Task: estimate the r²SCAN result for Si-terminated NiSi2(111)/Ta-terminated TaN(0001) (WC type) coincidence interface with Cl on the Ni site (lowest-energy site, one solute atom per 0.88 nm², 7:12 surface unit cell match, twist angle 10.9°, TaN strain -1% and -1%) (remark: an idealized interface, with no sites tried inside the TaN).
Answer: minimum Cl-Ta distance from the solute 2.34 Å, minimum Cl-Si distance from the solute 2.61 Å, minimum Cl-N distance from the solute 3.08 Å, minimum Cl-Ni distance from the solute 3.21 Å, atoms-in-molecules (AIM) charge of the Cl solute atom -0.82 e and site volume of the Cl solute from Voronoi tessellation 16.1 Å3